{"compound": "Pt3NiAl6", "space_group": "P3m1, #156", "system": "(11-20) surface plane, d_slab = 4.2 Å", "method": "DFT-PBE", "density of electronic states g(E) within roughly 0.2 eV on either side of the Fermi level [states/eV per atom]": 0.580}
{"compound": "A-type lanthanum sesquioxide", "system": "N(O) defect (6-fold site), +1.5% biaxial strain in the (0001) plane, 1/18 doping", "method": "SevenNet-0 (machine-learned potential)", "substitutional energy [eV]": 4.9}
{"compound": "Sn2GeSi3N8", "space_group": "Pm, #6", "method": "PBEsol+D3(BJ)", "remark": "doubtful: it includes the strain energy of another functional's geometry", "heat of formation [eV atom⁻¹]": -0.6}
{"compound": "ordered Sn0.5Ge0.5", "space_group": "P21/m, #11", "system": "Sn(i)^{0} defect, 24-atom host supercell, Sn-rich regime", "method": "PET-OMat-S (machine-learned potential)", "defect formation enthalpy ΔHf [eV]": 1.9}
{"compound": "Ga2Al3P2As3", "space_group": "Imm2, #44", "system": "(1 0 0) surface plane, d_slab = 4.0 Å", "method": "DFT-PBEsol", "ionisation energy [eV]": 5.5}
{"compound": "Hf4C3N", "space_group": "R-3m", "system": "Cl substituting for C (site 2 of 2), 1 in 12", "method": "PET-OMat-S (machine-learned potential)", "substitutional energy [eV]": 1.7}
{"compound": "wurtzite GaN", "space_group": "P63mc", "system": "(10-10) surface, 5.6 Å film", "method": "DFT-PBE", "average nearest-neighbor distance [Å]": 1.861, "height difference between the highest and lowest nuclei in the film [Å]": 3.675, "minimum interatomic distance [Å]": 1.835}
{"compound": "Y2C2IBr", "system": "P(Br) defect in a sheet, 1 in every 4 substituted", "method": "vdW-DF2", "remark": "doubtful", "work function [eV]": 5.1}
{"compound": "indium monoantimonide", "system": "(100)-oriented slab, with a thickness of about 12 Å", "method": "rVV10", "density of electronic states g(E) within roughly 0.2 eV on either side of the Fermi level [states/eV per atom]": 0.353}
{"compound": "MoSSe", "space_group": "C2/m, #12", "system": "two-dimensional crystal, thickness 1 layer", "method": "PBE+D3(BJ)", "conduction band minimum below the vacuum level [eV]": 3.9}
{"compound": "Ta2Mo2SSe7", "space_group": "P3m1, #156", "system": "As(Se) defect (site 4 of 7), dopant: As, 4.76%", "method": "PBE+D3(BJ)", "remark": "doubtful", "density of electronic states g(E) within roughly 0.4 eV on either side of the Fermi level [states/eV per atom]": 0.459}
{"compound": "PdNiSi2", "space_group": "Pmn21, #31", "system": "(1 0 0) surface plane, d_slab = 8.5 Å", "method": "SevenNet-l3i5 (machine-learned potential)", "surface energy per unit area [J/m2]": 1.4}
{"compound": "Sb4S3Te3", "space_group": "Cm", "system": "sheet, 2 layers", "method": "DFT-r2SCAN", "remark": "doubtful", "ionisation energy [eV]": 5.7}
{"compound": "Ti2InN3", "space_group": "P-3m1", "system": "(10-10) surface, 10.6 Å film", "method": "MACE-MPA-0 (machine-learned potential)", "surface energy per unit area [J/m2]": 1.1}
{"compound": "Be5O4S", "space_group": "R3m, #160", "method": "DFT-PBEsol", "unit cell dimension a [Å]": 2.849, "c lattice constant [Å]": 34.99}
{"compound": "Al4N3F3", "space_group": "C2", "system": "(100) surface, 16.4 Å film", "method": "DFT-PBE", "conduction band minimum below the vacuum level [eV]": 3.1}
{"compound": "CoNi3Al4", "space_group": "Im-3m", "method": "DFT-PBE", "density of electronic states g(E) within roughly 0.4 eV on either side of the Fermi level [states/eV per atom]": 0.510, "spin polarization near the Fermi level [%]": -11.49, "maximum site-projected spin moment [μB]": 0.646}
{"compound": "Tl2ZnGeSe4", "space_group": "I-42m, #121", "method": "PET-OMAD-S (machine-learned potential)", "V/N [A^3/atom]": 25}
{"compound": "Ga3PBi2", "space_group": "Imm2, #44", "system": "(1 0 0) surface plane, d_slab = 6.4 Å", "method": "r2SCAN+SOC", "work function [eV]": 4.5}
{"compound": "PbSi3Ge4", "space_group": "P-43m", "method": "DFT-PBE", "V/N [A^3/atom]": 24}
{"compound": "Cd2NF", "space_group": "R-3m", "system": "neutral F vacancy, 28-atom cell, from the pure elements", "method": "DFT (LDA)", "remark": "doubtful: it includes the strain energy of another functional's geometry", "defect formation enthalpy ΔHf [eV]": 4.2}
{"compound": "Cs2LiSbI6", "space_group": "Amm2, #38", "method": "DFT-PBEsol", "remark": "doubtful: it includes the strain energy of another functional's geometry", "heat of formation [eV atom⁻¹]": -1.2}
{"compound": "Sn2Si7C", "space_group": "P1, #1", "system": "C(Sn)^{0} defect (site 1 of 2), 30-atom supercell", "method": "DFT-r2SCAN", "calculated ε(lowest unoccupied) − ε(highest occupied) [eV]": 0.046}
{"compound": "ordered Sn0.25Ge0.5625Si0.1875", "space_group": "P3m1, #156", "method": "MACE-MPA-0 (machine-learned potential)", "C44 [GPa]": 25.42, "Poisson's ratio νH in the Hill approximation": 0.302, "Vickers hardness predicted by an empirical model [GPa]": 4.393}